First-principles data

According to r²SCAN, Sr2Nb2SiO7 (Pca2_1) has a V/N of 13 Å^3/atom.
According to r²SCAN, Ba2Ag2Te3 (R-3m) has a V/N of 35 Å^3/atom.